Computed values

r²SCAN predicts that 15R-SZn (started as R3m (form 2)) has an energy relative to the R3m (form 1) structure of -0.47 meV/atom.

PBE predicts that zinc blende CdS has an energy relative to the R3m (form 1) structure of 0.69 meV/atom.